DFT results

| Compound | Case | Theory | Remark | Kinetic energy left in the outward centre-of-mass motion of H3O once free of the surface, estimated for a recoil of 7.099 eV [eV] | Kinetic energy left in the outward centre-of-mass motion of H3O once free of the surface, estimated for a recoil of 9.382 eV [eV] |
|---|---|---|---|---|---|
| α-quartz SiO2(0001) with 9.7 geminal silanols per nm², then modified (added HCl: 4.2 per nm²) | recoil ejection of H3O from the surface, kick along the outward normal to the group H3O as a whole, which has no covalent bonds to the surface and whose O is outermost, 1.44 nm² cell at 0 K | r2SCAN molecular dynamics | not checked against measurements | 0.31 | 2.64 |